| Crystal | Case | Method | Remark | Ionisation energy [eV] |
|---|---|---|---|---|
| ordered In₀.₅Ga₀.₅S₀.₅Se₀.₅ | freestanding sheet, both in-plane lattice constants changed by +3% | r²SCAN+D4 | - | 6.25 |
| Ti2N2FBr | sheet | HSE06 | doubtful | 7.09 |
| WMoS4 | sheet | PBE | - | 5.84 |
| ordered TiS₀.₅Se₁.₅ | freestanding sheet, constrained to the Sn₂SSe₃ lattice | rev-vdW-DF2 | - | 6.11 |
| WSeTe | sheet, -2.4% biaxial strain in its plane | r²SCAN | - | 4.89 |
| cadmium oxide | freestanding sheet, both in-plane lattice constants changed by -2.4% | rSCAN | - | 3.90 |
| TiSSe | freestanding sheet | r²SCAN | - | 6.49 |
| HfZrTiSe₆ | freestanding sheet | WC | - | 5.33 |
| zirconium diselenide | freestanding sheet | LDA | - | 5.65 |
| ordered Hg₀.₅Zn₀.₅Cl₂ | freestanding sheet, +3% in-plane uniaxial strain perpendicular to the shortest lattice vector, other dimensions fixed | revPBE | - | 7.60 |
| SnGeS2Se2 | sheet | RPBE | doubtful | 5.50 |
| SnPbSSe | freestanding sheet | PBE | doubtful: the k-points may have missed a band edge, or a crossing of bands | 3.94 |
| cadmium bromide | freestanding sheet | HSE06@PBE | - | 8.04 |
| ordered W₀.₅Mo₀.₅Se₂ | freestanding sheet, in-plane uniaxial ε = +1.5%, ⊥ shortest lattice translation | HSEsol | - | 5.73 |
| Hf₃S₅Se | freestanding sheet, both in-plane lattice constants changed by +0.75% | PBEsol | - | 6.19 |
| GeBiSbTe4 | sheet | HSE06 | doubtful | 4.85 |
| GaS | sheet | HSE06@PBE | - | 6.73 |
| ScSbTe₃ | freestanding sheet | PBEsol | - | 5.23 |
| manganese(II) bromide | freestanding sheet, constrained to the MnCl₂ lattice | PBEsol+U | - | 6.33 |
| MoSSe | freestanding sheet | HSEsol | doubtful | 5.75 |
| SbInSe₂Te | freestanding sheet, both in-plane lattice constants changed by +2% | revPBE+D3(BJ) | doubtful | 5.15 |
| germanium selenide | freestanding sheet, both in-plane lattice constants changed by +1% | PBE | - | 4.68 |
| Hf₂PtS₅Se | freestanding sheet | PBE | doubtful | 5.94 |
| GeSSe | freestanding sheet, both in-plane lattice constants changed by +1.5% | HSE06 | doubtful | 6.62 |
| ordered Zr₀.₅Ti₀.₅SnS₄ | freestanding sheet, both in-plane lattice constants changed by +1.5% | LDA | - | 6.74 |
| SbAsN₂ | freestanding sheet, both in-plane lattice constants changed by +2.25% | revPBE | - | 4.67 |
| ordered As₂S₁.₅Se₁.₅ | freestanding sheet, both in-plane lattice constants changed by +1% | PBE | doubtful | 5.31 |
| MoSTe | freestanding sheet | PBEsol+SOC | doubtful | 5.92 |
| ScInNb₂S₄Se₄ | freestanding sheet, both in-plane lattice constants changed by +4% | rVV10 | doubtful | 5.79 |
| lead(II) oxide | freestanding sheet, +3% in-plane uniaxial strain perpendicular to the shortest lattice vector, other dimensions fixed | PBEsol | - | 4.61 |
| In4TeSe2S | sheet | PBE+D3(BJ) | doubtful | 5.91 |
| SnO | sheet, +2.4% uniaxial strain in its plane, at right angles to a shortest lattice vector, other dimensions held | RPBE | - | 5.10 |